Calculated properties

BEEF-vdW predicts that the (110) Au4CuGa2 surface (space group Pbam) (slab thickness = 10.9 Å) has an average DOS within approximately ±0.2 eV of the Fermi level of 0.310 states/eV per atom.
r2SCAN+rVV10 predicts that a N-on-O substitution (N_O) in Hf3ZrO (space group Pm-3m) (25% N substitution) has an average DOS within approximately ±0.4 eV of the Fermi level of 0.681 states/eV per atom.
PBEsol predicts that ZrIrAs (space group P-62m) has an average DOS within approximately ±0.2 eV of the Fermi level of 0.699 states/eV per atom, a Hill-averaged shear modulus G_H of 71.01 GPa, an aggregate Young's modulus Y (VRH) of 191.2 GPa, an elastic modulus C11 of 317.6 GPa, an elastic modulus C12 of 153.3 GPa and an elastic modulus C13 of 166.0 GPa.
PBEsol gives a W-on-In substitution (W_In) in chalcopyrite silver indium sulfide (space group I-42d) (1 out of 8) (remark: doubtful: the cell isn't fully relaxed) a total spin moment per cell of 1.059 μ_B and a largest on-site spin moment of 0.434 μ_B.